Computed values

vacuum-separated HfO2 (101) slab containing 8 cation planes and constructed from the non-centrosymmetric orthorhombic structure (space group Pca2_1), polar axis: c, surface substitution: O by NH, 1 per face, cell area: 36 Å² / r2SCAN+rVV10 (remark: not checked against measurements; it may have no barrier to the lower form; only metastable) / spacing between cation layers 1 and 2 (counted from the polarization's positive face): 1.369 Å / spacing between cation layers 2 and 3 (counted from the polarization's positive face): 2.012 Å / spacing between cation layers 3 and 4 (counted from the polarization's positive face): 1.767 Å / spacing between cation layers 4 and 5 (counted from the polarization's positive face): 1.844 Å / spacing between cation layers 5 and 6 (counted from the polarization's positive face): 1.850 Å / spacing between cation layers 6 and 7 (counted from the polarization's positive face): 1.919 Å
unsupported 5-cation-layer ZrO2 (101) slab cleaved from the tetragonal P42/nmc phase, 4 adsorbed H2O per face per 45 Å² surface unit cell, indices based on a 3.6 × 3.6 × 5.2 Å unit cell / r2SCAN+rVV10 (remark: not checked against measurements) / spacing between cation layers 1 and 2 (counted from the surface, mean of both faces): 2.990 Å / spacing between cation layers 2 and 3 (counted from the surface, mean of both faces): 2.971 Å